DFT results

SiO2/4H-SiC (polar faces), interstitial H (charge +1; 4.5 Å into the 4H-SiC from the interface at the Si face (0001) of 4H-SiC; nearest its centre are H at 0.0 Å, C at 1.1 Å and Si at 1.7 Å) in a stack
functional: PBEsol on HSE06 geometries
remark: atoms' shifts narrowly missed their lab check; one small model of the interface
initial-state C 1s core-level shift (CLS) in binding energy due to the defect for a single atom at 2.6 Å from its centre (higher in value of 2 inequivalent sites there): 0.68 eV
defect-induced Si 2p BE shift in the initial-state approximation (one atom, 2.7 Å from the defect center): 0.49 eV
defect-induced Si 2p BE shift in the initial-state approximation (one atom, 2.8 Å from the defect center): 0.48 eV
change in C 1s binding energy on introducing the defect (initial-state model, 2-atom average at 2.9 Å from the defect centre): 0.42 eV
defect-induced C 1s BE shift in the initial-state approximation (one atom, 3.0 Å from the defect center): 0.69 eV
change in Si 2p binding energy on introducing the defect (initial-state model, 2-atom average at 3.1 Å from the defect centre): 0.46 eV